Computed values

Task: estimate the r2SCAN result for Ta2WN3 [R32, No. 155] (remark: doubtful: it includes the strain energy of another functional's geometry).
Answer: mixing energy relative to WN and TaN in the P-6m2 structure -11.84 meV per atom

Task: estimate the PBEsol result for a Rb substitutional on Ba in BaAl4 [I4/mmm, No. 139] (1 in 5).
Answer: electronic density of states near the Fermi level (within about 0.4 eV) 0.280 states/eV per atom

Q: What does PBE give for a two-dimensional (2D) nanosheet of BiSbSe2Te [R3m, No. 160] (3 layers)?
A: The CBM depth below vacuum is 4.77 eV.

Task: estimate the MACE-MPA-0 (machine-learned potential) result for CoPdGeSi [P4mm, No. 99].
Answer: GH 44.33 GPa, aggregate Young's modulus Y (VRH) 120.8 GPa, single-crystal elastic constant C11 165.6 GPa, single-crystal elastic constant C12 145.5 GPa, single-crystal elastic constant C13 111.1 GPa and single-crystal elastic constant C33 268.0 GPa

Q: What does PBEsol give for Al3In3WO12 [R3, No. 146] (remark: doubtful: it includes the strain energy of another functional's geometry)?
A: The enthalpy of formation is -2.23 eV atom⁻¹.

Q: What does PBE give for Li2ZnCdP2 [P-4m2, No. 115]?
A: The single-crystal elastic constant C13 is 32.47 GPa, the single-crystal elastic constant C33 is 110.0 GPa and the single-crystal elastic constant C44 is 44.59 GPa.

Q: What does r2SCAN give for a neutral N interstitial in Cu3Sn [P63/mmc] (24-atom cell)?
A: The electronic density of states near the Fermi level (within about 0.4 eV) is 0.292 states/eV per atom.

Q: What does rVV10 give for Mg5CdPb6O12 [I4mm, No. 107]?
A: The enthalpy of formation is -1.67 eV atom⁻¹.